1. aqueous [CrO2(C2O4)(H2O)] complex, distorted trigonal bipyramidal, singlet, ligand bound by 2 carboxyl O; ligand, in any protonation state: oxalate: B3LYP-D4/C-PCM with no outer waters highest ν_harm 3762 cm^-1
2. dication [Rh(C2H4NO2)(H2O)4]²⁺ in water, octahedral, singlet, ligand bound by 1 amine N and 1 carboxyl O; ligand, in any protonation state: glycinate: B3LYP-D4/C-PCM with no outer waters highest ν_harm 3783 cm^-1